First-principles data

We ran DFT (r2SCAN) on Sr4Mg3Ag2 (C2/m) and found that its absorptive part of the interband relative permittivity at 3 eV is 3.7 and its absorptive part of the interband relative permittivity at 5 eV is 1.7.
We ran DFT (r2SCAN) on Mg4Ag2Au3 (C2/m) and found that its shortest Mg–Au bond length is 2.77 Å and its shortest Mg–Ag bond length is 2.79 Å.
We ran r2SCAN+U on SrCr3(BO3)4 (R32) and found that its logarithmic volume derivative of the magnetic moment is 0.40 and its inverse volume compressibility is 165 GPa.
We ran r2SCAN+U on vanadium(III) oxyfluoride (P2/m) and found that its magnetization is 0.71 T.